GGA-PBEsol run on AgPdSiTi (F-43m) finished: density of electronic states g(E) within roughly 0.2 eV on either side of the Fermi level = 0.648 states/eV per atom, avg. Fermi velocity v_F = 2.558 10⁵ m/s
GGA-PBEsol run on ReSb4 (P-1), -1% biaxial strain in the (100) plane finished: density of electronic states g(E) within roughly 0.2 eV on either side of the Fermi level = 0.362 states/eV per atom, energy difference ΔE with respect to the unstrained lattice = 2.571 meV per atom, mean in-plane stress (negative in compression) = -1.583 GPa
GGA-PBE run on TiReFeIr (P4mm), on the lattice of TiReFeCo finished: density of electronic states g(E) within roughly 0.2 eV on either side of the Fermi level = 0.824 states/eV per atom, avg. Fermi velocity v_F = 2.773 10⁵ m/s, near-E_F spin polarization = -27.89 %, maximum local spin moment = 1.806 μB
GGA-PBEsol run on Cd3S2SnTe2 (P4/mmm) finished: density of electronic states g(E) within roughly 0.2 eV on either side of the Fermi level = 0.188 states/eV per atom
r2SCAN+D3(BJ) run on zinc silicon nitride (P-6m2), at 3 GPa finished: density of electronic states g(E) within roughly 0.2 eV on either side of the Fermi level = 0.246 states/eV per atom, avg. Fermi velocity v_F = 5.330 10⁵ m/s
GGA-PBEsol run on Re3B (Cmcm), at 6 GPa finished: density of electronic states g(E) within roughly 0.2 eV on either side of the Fermi level = 0.548 states/eV per atom
optB88-vdW run on Si4TaTi2V (Pmm2) finished: density of electronic states g(E) within roughly 0.2 eV on either side of the Fermi level = 0.617 states/eV per atom
GGA-PBEsol run on β-molybdenum monoboride finished: density of electronic states g(E) within roughly 0.2 eV on either side of the Fermi level = 0.445 states/eV per atom, avg. Fermi velocity v_F = 5.864 10⁵ m/s
GGA-PBE run on CuO, sheet finished: density of electronic states g(E) within roughly 0.2 eV on either side of the Fermi level = 0.418 states/eV per atom
GGA-PBEsol run on LiMg2Pt (Fm-3m), +1% biaxial strain in the (001) plane, other dimensions held finished: density of electronic states g(E) within roughly 0.2 eV on either side of the Fermi level = 0.370 states/eV per atom, avg. Fermi velocity v_F = 8.072 10⁵ m/s, energy difference ΔE with respect to the unstrained lattice = 1.422 meV per atom, mean in-plane stress (negative in compression) = 1.555 GPa
revTPSS run on CCl4Pb4 (I4/mmm) (remark: doubtful) finished: density of electronic states g(E) within roughly 0.2 eV on either side of the Fermi level = 0.275 states/eV per atom
SCAN run on AlCuIn (F-43m), on the lattice of AuInAl finished: density of electronic states g(E) within roughly 0.2 eV on either side of the Fermi level = 0.338 states/eV per atom, avg. Fermi velocity v_F = 12.01 10⁵ m/s
r2SCAN meta-GGA run on GaLiSTe (Fmmm), at 1 GPa finished: density of electronic states g(E) within roughly 0.2 eV on either side of the Fermi level = 0.415 states/eV per atom
r2SCAN meta-GGA run on In4N2PSb (Cm) finished: density of electronic states g(E) within roughly 0.2 eV on either side of the Fermi level = 0.160 states/eV per atom
GGA-PBEsol run on PMnO3 (P4mm), at 5 GPa finished: density of electronic states g(E) within roughly 0.2 eV on either side of the Fermi level = 0.451 states/eV per atom, near-E_F spin polarization = -13.60 %, maximum local spin moment = 2.438 μB
r2SCAN+rVV10 run on Al4CoMo2Rh (R-3m), at 12 GPa finished: density of electronic states g(E) within roughly 0.2 eV on either side of the Fermi level = 0.901 states/eV per atom, maximum local spin moment = 1.314 μB
GGA-PBE run on GeMoNb2Si5 (Cm) finished: density of electronic states g(E) within roughly 0.2 eV on either side of the Fermi level = 0.273 states/eV per atom
BLYP run on rock salt scandium mononitride, -3% biaxial strain in the (001) plane finished: density of electronic states g(E) within roughly 0.2 eV on either side of the Fermi level = 0.015 states/eV per atom, energy difference ΔE with respect to the unstrained lattice = 29.82 meV per atom, mean in-plane stress (negative in compression) = -14.37 GPa
GGA-PBE run on C2HfN3Nb4 (R-3m) finished: density of electronic states g(E) within roughly 0.2 eV on either side of the Fermi level = 0.412 states/eV per atom
optB88-vdW run on AuMg3 (P6_3/mmc), +1.6% biaxial strain in the (0001) plane finished: density of electronic states g(E) within roughly 0.2 eV on either side of the Fermi level = 0.276 states/eV per atom, energy difference ΔE with respect to the unstrained lattice = 4.612 meV per atom, mean in-plane stress (negative in compression) = 2.182 GPa
DFT-LDA run on face-centered cubic molybdenum finished: density of electronic states g(E) within roughly 0.2 eV on either side of the Fermi level = 1.204 states/eV per atom, avg. Fermi velocity v_F = 5.724 10⁵ m/s, energy relative to the body-centred cubic (bcc) structure = 438.7 meV per atom
GGA-PBE run on bcc tantalum metal finished: density of electronic states g(E) within roughly 0.2 eV on either side of the Fermi level = 1.347 states/eV per atom, avg. Fermi velocity v_F = 5.900 10⁵ m/s, unscreened plasma energy averaged over polarisation directions = 8.745 eV, direction-averaged ρλ = 4.279 10⁻¹⁶ Ω m² [experimental value: plasma energy 6.2 eV]
WC run on Ni3Zn (Pm-3m), on the lattice of Ni3Si finished: density of electronic states g(E) within roughly 0.2 eV on either side of the Fermi level = 1.017 states/eV per atom, avg. Fermi velocity v_F = 2.544 10⁵ m/s, near-E_F spin polarization = -30.22 %, maximum local spin moment = 0.411 μB
DFT-LDA run on HfFeCoNi (Pmm2) finished: density of electronic states g(E) within roughly 0.2 eV on either side of the Fermi level = 1.006 states/eV per atom, avg. Fermi velocity v_F = 2.143 10⁵ m/s, near-E_F spin polarization = -63.36 %, maximum local spin moment = 2.434 μB